First-principles data

## InGaF6 (R-3)
PBEsol results
C33: 90.58 GPa
C44: 50.35 GPa
VRH Poisson's ratio: 0.100
longitudinal acoustic velocity (polycrystalline average): 3.812 km/s
isotropic aggregate VS: 2.542 km/s
θD from elastic constants: 350.2 K

## BiScMg (P4/nmm)
PBEsol results
C33: 109.2 GPa
C44: 15.00 GPa
VRH Poisson's ratio: 0.295
longitudinal acoustic velocity (polycrystalline average): 3.528 km/s
isotropic aggregate VS: 1.904 km/s
θD from elastic constants: 216.8 K

## La2AsBi (P4/mmm), on the lattice of Y2AsBi
r²SCAN results
C33: 272.7 GPa
C44: 20.46 GPa
VRH Poisson's ratio: 0.318
longitudinal acoustic velocity (polycrystalline average): 4.558 km/s
isotropic aggregate VS: 2.353 km/s
θD from elastic constants: 257.6 K

## Cs2Ca2PAs (P4mm)
HSE06 results
C33: 32.68 GPa
C44: 7.19 GPa
VRH Poisson's ratio: 0.269
longitudinal acoustic velocity (polycrystalline average): 3.335 km/s
isotropic aggregate VS: 1.874 km/s
θD from elastic constants: 187.7 K

## VHf2Ge2 (P4/mbm)
PBEsol results
C33: 248.6 GPa
C44: 128.0 GPa
VRH Poisson's ratio: 0.241
longitudinal acoustic velocity (polycrystalline average): 5.164 km/s
isotropic aggregate VS: 3.018 km/s
θD from elastic constants: 388.8 K

## AlGa3BAs5 (R3m), with the lattice vectors of Ga3AlBP5
PBEsol results
C33: 241.7 GPa
C44: 38.39 GPa
VRH Poisson's ratio: 0.334
longitudinal acoustic velocity (polycrystalline average): 5.840 km/s
isotropic aggregate VS: 2.915 km/s
θD from elastic constants: 368.3 K

## Zn3SeTe2 (I-4m2)
LDA results
C33: 83.08 GPa
C44: 33.89 GPa
VRH Poisson's ratio: 0.331
longitudinal acoustic velocity (polycrystalline average): 4.102 km/s
isotropic aggregate VS: 2.062 km/s
θD from elastic constants: 235.0 K

## AlInB2N4 (I-42m)
r²SCAN results
C33: 465.1 GPa
C44: 159.8 GPa
VRH Poisson's ratio: 0.251
empirical-model Hv: 22.09 GPa
longitudinal acoustic velocity (polycrystalline average): 9.344 km/s
isotropic aggregate VS: 5.386 km/s

## Cd3MgS3Se (P4/mmm)
PBEsol results
C33: 139.6 GPa
C44: 35.16 GPa
VRH Poisson's ratio: 0.291
longitudinal acoustic velocity (polycrystalline average): 4.866 km/s
isotropic aggregate VS: 2.642 km/s
θD from elastic constants: 323.5 K

## Ti5Zn2Al (I4/mmm)
r²SCAN results
C33: 156.9 GPa
C44: 101.2 GPa
VRH Poisson's ratio: 0.284
longitudinal acoustic velocity (polycrystalline average): 6.164 km/s
isotropic aggregate VS: 3.383 km/s
θD from elastic constants: 446.6 K

## BeCN2 (I-42d)
PBEsol results
C33: 432.1 GPa
C44: 45.44 GPa
VRH Poisson's ratio: 0.291
longitudinal acoustic velocity (polycrystalline average): 9.027 km/s
isotropic aggregate VS: 4.903 km/s
θD from elastic constants: 773.2 K

## Al6N4PAs (P3m1), on the lattice of Ga6N4PAs
PBEsol results
C33: 194.5 GPa
C44: 48.25 GPa
VRH Poisson's ratio: 0.276
longitudinal acoustic velocity (polycrystalline average): 7.441 km/s
isotropic aggregate VS: 4.142 km/s
θD from elastic constants: 565.9 K

## GaAlCr4 (P4/nmm)
PBEsol results
C33: 301.9 GPa
C44: 96.04 GPa
VRH Poisson's ratio: 0.281
longitudinal acoustic velocity (polycrystalline average): 7.063 km/s
isotropic aggregate VS: 3.901 km/s
θD from elastic constants: 563.0 K

## PbBeN2 (I-42d), with the lattice vectors of BeGeN2
r²SCAN results
C33: 434.1 GPa
C44: 149.6 GPa
VRH Poisson's ratio: 0.393
longitudinal acoustic velocity (polycrystalline average): 6.667 km/s
isotropic aggregate VS: 2.804 km/s
θD from elastic constants: 450.1 K

## CdSb2 (I4122)
r²SCAN results
C33: 64.07 GPa
C44: 25.33 GPa
VRH Poisson's ratio: 0.293

## CaOsCoC2 (I-4m2)
HSE06 results
C33: 184.4 GPa
C44: 5.77 GPa
VRH Poisson's ratio: 0.345